First-principles data

formula	symmetry	system	method	result
In2 O6 W1	P42/mnm	-	DFT-r2SCAN	E above hull 23 meV/atom; cohesive energy E_c 5.35 eV atom⁻¹; crystallographic density D_x 7.63 g/cm³; DFT+SOC formation energy -2.027 eV atom⁻¹
Sr3Cr2O6	I4/mmm	-	r²SCAN+U	centroid of the phonon DOS 300 cm^-1; T_D derived from the average phonon frequency 575 K; maximum phonon gap 12 cm^-1; energy of zero-point lattice vibrations 55.7 meV/atom; specific isochoric heat capacity c_v at T = 298 K 0.487 J/g·K
Fe1 Se4 V2	Cm	calculated at 300 K	DFT-r2SCAN	third-order force as a percentage of the second-order force for classical thermal displacements 18; percentage of the inverse lifetime of heat-carrying phonons due to four-phonon collisions 7; wave-like tunneling share of κ_L in percent 5
Y2TeO6	P212121	at 600 K	DFT-r2SCAN	phononic part of the thermal conductivity 2.4 W/mK; lattice thermal conductivity without isotope scattering 2.4 W/mK; lattice thermal conductivity at a crystallite size of 100 nm 2.0 W/mK; lattice thermal diffusivity α_L 0.82 mm²/s; C_V per unit volume 2.90 MJ/(m³ K); heat-capacity-weighted phonon–phonon linewidth in per cent of frequency 3.4